1. LaAuO$_2$ [Immm, #71], T = 600 K: DFT-r2SCAN a-axis lattice thermal conductivity 3.9 W/mK, κ$_L$ along b 3.5 W/mK, lattice thermal conductivity along [001] 6.0 W/mK
2. MoAl5 [P6322], at 600 K: DFT-r2SCAN (remark: metallic, and in good metals electrons carry most of the heat; by r2SCAN, their part is 62 W/(m K) at 300 K; the lattice part leaves out scattering by electrons, so may be too high) a-axis lattice thermal conductivity 5.3 W/mK, κ$_L$ along b 5.3 W/mK, lattice thermal conductivity along [001] 7.2 W/mK
3. Ba$_3$Te$_2$Se [P$\bar{3}$m1, #164], T = 300 K: r2SCAN+rVV10 κ$_{lat}$ 5.1 W/mK, monoisotopic lattice thermal conductivity 5.2 W/mK, κ$_{ph}$ with boundary scattering for 100 nm grains 3.7 W/mK, thermal diffusivity α (lattice only) 5.1 mm²/s, isochoric volumetric heat capacity 1.00 MJ/(m³ K), heat-capacity-weighted relative anharmonic linewidth (% of phonon frequency) 0.96
4. Cr2Al [I4/mmm], at 300 K: DFT-r2SCAN (remark: metallic, and in good metals electrons carry most of the heat; the lattice part leaves out scattering by electrons, so may be too high) κ$_{lat}$ 56 W/mK, monoisotopic lattice thermal conductivity 65 W/mK, κ$_{ph}$ with boundary scattering for 100 nm grains 33 W/mK, thermal diffusivity α (lattice only) 20 mm²/s, isochoric volumetric heat capacity 2.72 MJ/(m³ K), heat-capacity-weighted relative anharmonic linewidth (% of phonon frequency) 0.18
5. brannerite cadmium metavanadate, T = 600 K: DFT-r2SCAN a-axis lattice thermal conductivity 1.8 W/mK, κ$_L$ along b 4.1 W/mK, lattice thermal conductivity along [001] 1.9 W/mK
6. Ag4SnP10 [R3m], at 300 K: DFT-r2SCAN (remark: metallic, and in good metals electrons carry most of the heat; the lattice part leaves out scattering by electrons, so may be too high) a-axis lattice thermal conductivity 2.2 W/mK, κ$_L$ along b 2.2 W/mK, lattice thermal conductivity along [001] 2.9 W/mK
7. TbAgTe$_2$ [P$\bar{4}$2$_1$m, #113], T = 300 K: r2SCAN+rVV10 a-axis lattice thermal conductivity 1.1 W/mK, κ$_L$ along b 1.1 W/mK, lattice thermal conductivity along [001] 1.2 W/mK
8. Na$_2$Co(SeO$_4$)$_2$·2H$_2$O [P$\bar{1}$, #2], T = 300 K: r2SCAN+U a-axis lattice thermal conductivity 2.4 W/mK, κ$_L$ along b 1.9 W/mK, lattice thermal conductivity along [001] 1.4 W/mK